Simulation summary

HISS gives a-ZrO2/a-Al2O3 interface with a nearby oxygen vacancy (5.2 Å into the amorphous Al2O3 from interface 1, at a site bonded to 3 Al) (remark: one site in one model; a metastable level in HSE06; a nearby site is lower; a lower state of another sort isn't counted; a lower structure may be missing; the same calculation in HSE06 missed its lab check) a transition level above valence band of amorphous ZrO2 (+2/+1) of 3.42 eV.